SC16 gallium monoarsenide, phosphorus substitutional on arsenic (P$_\text{As}$), substituted fraction x = 1/16; HSE06 (remark: doubtful: it includes the strain energy of another functional's geometry); energy of substitution 0.00 eV
CoGa2 [Fddd], Fe substituting for Co, 1 in 12; r2SCAN+rVV10 (remark: doubtful: it includes the strain energy of another functional's geometry); energy of substitution -0.03 eV
ZnLaC [C2/m], gold substitutional on zinc (Au$_\text{Zn}$), substituted fraction x = 1/8; vdW-DF-C09 (remark: doubtful: it includes the strain energy of another functional's geometry); energy of substitution -0.68 eV
Nb$_5$ZrC$_5$ [P-1], hafnium substitutional on niobium (Hf$_\text{Nb}$) (site 2 of 3), substituted fraction x = 1/15; BEEF-vdW (remark: doubtful: it includes the strain energy of another functional's geometry); energy of substitution -0.54 eV
stannite Cu2CdSiTe4 [I-42m], Se substituting for Cu, 1 in 8; r2SCAN; energy of substitution 1.85 eV
KTlCl2 [R3m], Ba substituting for K, 1 in 7; LDA (remark: doubtful: it includes the strain energy of another functional's geometry); energy of substitution -0.51 eV
AlGa$_2$As$_3$ [R3], zinc substitutional on aluminum (Zn$_\text{Al}$) (site 2 of 2), substituted fraction x = 1/4; LDA (remark: doubtful: it includes the strain energy of another functional's geometry); energy of substitution 1.05 eV
Cu2HgSiS2Se2 [Fmm2], In substituting for Si, 1 in 4; r2SCAN; energy of substitution 0.30 eV
Ag$_3$AsSe$_4$ [P-43m], germanium substitutional on arsenic (Ge$_\text{As}$), substituted fraction x = 1/4; MS-PBEl (remark: doubtful: it includes the strain energy of another functional's geometry); energy of substitution -0.75 eV
chalcopyrite cadmium germanium diphosphide, arsenic substitutional on phosphorus (As$_\text{P}$), substituted fraction x = 1/16; GAM (remark: doubtful: it includes the strain energy of another functional's geometry); energy of substitution 0.10 eV
Cu$_3$Pt [Pm-3m], bismuth substitutional on platinum (Bi$_\text{Pt}$), substituted fraction x = 1/8; r2SCAN; energy of substitution 1.64 eV
In$_3$AgTi$_4$ [Fmmm], cadmium substitutional on indium (Cd$_\text{In}$) (next to 4 Ag and 8 Ti), substituted fraction x = 1/12; r2SCAN+SOC (remark: doubtful: it includes the strain energy of another functional's geometry); energy of substitution 0.64 eV
GdMg$_3$ [Fm-3m], calcium substitutional on gadolinium (Ca$_\text{Gd}$), substituted fraction x = 1/8; PBEsol (remark: not the ground state); energy of substitution 0.02 eV
6H-SiC [P63mc], Sn substituting for C (site 3 of 3), 1 in 24; PBEsol (remark: doubtful: the cell, or its vacuum, may be too small for this result); energy of substitution 7.92 eV
Pd$_6$Y$_2$P$_3$ [P31m], arsenic substitutional on phosphorus (As$_\text{P}$), substituted fraction x = 1/9; r2SCAN; energy of substitution 0.45 eV
In$_4$Ag$_2$Sc [P4/mmm], zinc substitutional on indium (Zn$_\text{In}$), substituted fraction x = 1/16; r2SCAN; energy of substitution 0.28 eV
RuNa$_2$F$_6$ [P-31m], rubidium substitutional on sodium (Rb$_\text{Na}$), substituted fraction x = 1/6; PET-OMat-S (machine-learned potential); energy of substitution 0.41 eV
orthorhombic magnesium silicon nitride [Pna2$_1$], platinum substitutional on silicon (Pt$_\text{Si}$), substituted fraction x = 1/8; HSE06; energy of substitution 8.69 eV
Cu$_4$AuLa [F-43m], silver substitutional on gold (Ag$_\text{Au}$), substituted fraction x = 1/4; r2SCAN; energy of substitution 0.67 eV
GaZn$_2$Sc$_3$ [P-3m1], zirconium substitutional on scandium (Zr$_\text{Sc}$) (8-fold site), substituted fraction x = 1/18; HSE06; energy of substitution 0.28 eV
full-Heusler AlFeCo$_2$, silicon substitutional on aluminum (Si$_\text{Al}$), substituted fraction x = 1/8; SevenNet-l3i5 (machine-learned potential); energy of substitution -0.04 eV
MgLa2GeO6 [R-3], Cu substituting for Mg, 1 in 4; HSE06 (remark: doubtful: it includes the strain energy of another functional's geometry); energy of substitution 4.95 eV
Ni$_3$AgY$_2$Ge$_4$ [C222], zinc substitutional on germanium (Zn$_\text{Ge}$) (site 2 of 3), substituted fraction x = 1/12; PET-OMat-S (machine-learned potential); energy of substitution 0.37 eV
platinous sulfide (PtS) [P4$_2$/mmc], phosphorus substitutional on sulfur (P$_\text{S}$), doped at 1 in 16, biaxially strained by +1.5% in the (001) plane; r2SCAN (remark: doubtful: it includes the strain energy of another functional's geometry); energy of substitution 0.64 eV
SnPtPd [P-62m], bismuth substitutional on tin (Bi$_\text{Sn}$) (next to 6 Pd and 3 Pt), substituted fraction x = 1/9; r2SCAN+SOC (remark: doubtful: it includes the strain energy of another functional's geometry); energy of substitution 1.22 eV
AlZnLa$_3$S$_7$ [P6$_3$], lutetium substitutional on lanthanum (Lu$_\text{La}$), substituted fraction x = 1/12; r2SCAN+D3(BJ)-ATM (remark: doubtful: it includes the strain energy of another functional's geometry); energy of substitution 1.09 eV
niobium(II) sulfide (NbS) [P3m1], palladium substitutional on niobium (Pd$_\text{Nb}$), substituted fraction x = 1/18; r2SCAN; energy of substitution 0.94 eV
CdZn7Te8 [Cm], Al substituting for Zn (site 6 of 7), 1 in 21; PET-MAD-S 1.6 (machine-learned potential); energy of substitution 0.34 eV
CoFeVTi [F-43m], niobium substitutional on titanium (Nb$_\text{Ti}$), substituted fraction x = 1/8; r2SCAN+rVV10 (remark: doubtful); energy of substitution 0.73 eV
niobium(IV) sulfide (NbS$_2$), vanadium substitutional on niobium in a sheet, substituted fraction x = 1/12; r2SCAN (remark: doubtful: it includes the strain energy of another functional's geometry); energy of substitution 0.43 eV
vanadium(III) nitride (VN) [I4$_1$md], manganese substitutional on vanadium (Mn$_\text{V}$), substituted fraction x = 1/18; MACE-MPA-0+D3(BJ) (machine-learned potential); energy of substitution 1.42 eV
gallium mononitride (GaN), beryllium substitutional on gallium (Be$_\text{Ga}$), substituted fraction x = 1/18; r2SCAN+rVV10; energy of substitution 1.22 eV